The neutral N self-interstitial in hexagonal boron nitride (P-6m2) (N-rich case, periodic cell with 36 atoms) was studied in DFT (PBE) (remark: doubtful: it includes the strain energy of another functional's geometry), where its E<sub>f</sub> equals 5.29 eV.

Within PET-OMat-S+D3(BJ) (machine-learned potential), a neutral Al vacancy (next to 1 Al and 3 S) in Al2SeS (P-6m2) (under +1.5% of biaxial strain in the (0001) plane (on the ordered crystal's own axes), 32-atom cell, from the pure elements) is found to have an E<sub>f</sub> of 2.45 eV.

Within RPBE, a neutral Bi interstitial in pyrite-type PtBi2 (Pa-3) (24-atom cell, Bi-rich) (remark: doubtful: it includes the strain energy of another functional's geometry) is found to have an E<sub>f</sub> of 4.45 eV.

A neutral Al vacancy (site 1 of 3) in trigonal Al3 Ga5 Se8 (P3m1) (48-atom supercell, referenced to the pure elements) was studied in MACE-MPA-0 (machine-learned potential) (remark: doubtful: it includes the strain energy of another functional's geometry), where its E<sub>f</sub> equals 1.87 eV.

Within DFT-LDA, neutral Sn on the Te site in rhombohedral S2 Sb2 Sn1 Te2 (R-3m) (28-atom supercell, referenced to the pure elements) (remark: doubtful: it includes the strain energy of another functional's geometry) is found to have an E<sub>f</sub> of -0.45 eV.

Within PET-OMat-S (machine-learned potential), a neutral Nb-on-Al antisite (next to 8 Al, 3 Nb and 1 Ta) in TaNbAl6 (C2/m) (24-atom cell, from the pure elements) is found to have an E<sub>f</sub> of 1.37 eV.

Within PET-OMat-S (machine-learned potential), a neutral Ni vacancy (next to 3 Al, 1 Sb and 4 Ti) in rhombohedral Al1 Ni2 Sb1 Ti2 (R3m) (24-atom supercell, referenced to the pure elements) is found to have an E<sub>f</sub> of 2.64 eV.

Within DFT-LDA, a neutral O vacancy (site 6 of 7) in ScInSiGeO7 (P1) (33-atom cell, from the pure elements) (remark: doubtful: it includes the strain energy of another functional's geometry) is found to have an E<sub>f</sub> of 5.87 eV.